Calculated properties

Calculations on Ga5Ni4La2 (space group No. 69) with r²SCAN yield a nearest-neighbour bond length d(Ni–Ga) of 2.42 Å and a nearest-neighbour bond length d(La–Ni) of 3.03 Å.
With r2SCAN shifted to the HSE06 gap, we obtain for KAg3MnC6N6 (space group No. 149) a lowest photon energy with direct absorption coefficient α_dir ≥ 1 μm⁻¹ of 3.26 eV, a calculated absorption onset energy minus bandgap of 0.02 eV, a lowest photon energy with direct absorption coefficient α_dir ≥ 10 μm⁻¹ of 4.19 eV, a 589 nm absorption coefficient due to k-conserving transitions of 0.00 per μm and an ideal PCE at 0.5 μm absorber thickness (direct transitions only) of 2.1 %.